r2SCAN shifted to the HSE06 gap gives SrVTeO6 (P-31c) an ordinary refractive index at 589 nm of 2.02 and a refractive index along the c axis at 589 nm of 1.86.
r2SCAN+rVV10 predicts that the calcium magnesium selenide Ca$_5$MgSe$_6$ (C2/m) has an atomic volume of 24.9 Å^3/atom.